First-principles data

* Cd4HgS5 in Imm2, no. 44, +1% (001) biaxial strain: r²SCAN+rVV10 electron effective mass 0.12 m_e
* AlB3N4 in P3m1, -2% biaxial strain in the (11-20) plane: r²SCAN+D4 electron effective mass 0.67 m_e
* MgZnGe2O6 in R3, -2.4% uniaxial strain along [11-20]: DFT (LDA) electron effective mass 0.28 m_e
* Cs4Ti2S5 in Cm: DFT-PBEsol (remark: doubtful) electron effective mass 7.61 m_e